Formula	Case	Theory	Remark	Shortest bond length Si-Si [Å]	Longest bond length Si-Si [Å]
F-capped Si(111) with F bonded 1:1 to the top-layer Si atoms	surface Si atom (bonded to 4 Si; 2.4 Å below the surface's top heavy atom; one of 9 alike)	r2SCAN+rVV10	an idealized termination	2.34	2.36